## Heusler GaIr$_2$Mn
DFT-r2SCAN results
energy of formation: -0.50 eV per atom

## Ag$_5$F$_8$Na$_2$ in C2/m
DFT-r2SCAN results
energy of formation: -1.63 eV per atom

## CoLa$_4$LiO$_8$ in C2/m
r2SCAN+U results
energy of formation: -3.16 eV per atom

## PtSbTe in P2$_1$3
r2SCAN+rVV10 results
energy of formation: -0.43 eV per atom

## RuTcCl6 in P-31m
r2SCAN+rVV10 results
energy of formation: -0.93 eV per atom

## I$_2$S$_6$Se$_2$ in C2/c
r2SCAN+D3 results
energy of formation: 0.03 eV per atom

## Hf$_5$Se$_{12}$Sn$_2$ in C2/m
r2SCAN+rVV10 results
energy of formation: -1.25 eV per atom

## BeOsV in Pnma
DFT-r2SCAN results
energy of formation: -0.22 eV per atom

## BiFTe in P3m1
r2SCAN+rVV10 results
energy of formation: -1.24 eV per atom

## B$_3$BaClO$_5$ in P$\bar{4}$2$_1$m
DFT-r2SCAN results
energy of formation: -2.69 eV per atom

## Ca2TiSiO6 in Fm-3m
DFT-r2SCAN results
energy of formation: -3.28 eV per atom

## Hf$_4$Os$_5$Si in P4/mmm
DFT-r2SCAN results
energy of formation: -0.64 eV per atom